tetragonal Sr$_{23}$O$_{26}$ [P4/mmm] by DFT (r2SCAN) -> heat of formation -2.77 eV atom⁻¹
hexagonal SnCsP [P6$_3$mc] by hybrid DFT (HSE06) -> calculated band gap 1.03 eV
tetragonal Zn$_3$Cu$_{18}$Pt$_{10}$Ca [P4/mmm] by DFT (r2SCAN) -> bulk modulus B 175 GPa
orthorhombic MgGeTa$_2$Mo$_2$O$_{12}$ [Cmmm] by r²SCAN+rVV10 -> heat of formation -2.55 eV atom⁻¹